Computed values

We ran PBEsol on r²SCAN+rVV10 geometries on an unsupported 4-cation-layer (010) slab cleaved from ferroelectric o-ZrO₂ (Pca21) (polar axis along c, 2 O per surface replaced by 2 F each, per 27 Å² cell) (remark: not checked against measurements; the bare film is only metastable; it may have no barrier to the lower form; only metastable) and found that its energy change from the bare film (per O replaced by 2 F, taking up HF and giving off H2O, negative if favorable) is -2.188 eV.

We ran r²SCAN on r²SCAN+rVV10 geometries on an unsupported 8-cation-layer (011) slab cleaved from ferroelectric o-HfO₂ (Pca21) (polar axis [001], (1×2) surface cell of 74 Å² with 3 × (OH⁻ adsorbed on the P+ surface, H⁺ on the P− surface)) (remark: not checked against measurements; includes the effect of the field from its faces' net charge; the bare film is only metastable; it may have no barrier to the lower form; only metastable) and found that its energy change from the bare film (per pair of charges put on the faces, taking up H2O, negative if favorable) is -2.445 eV.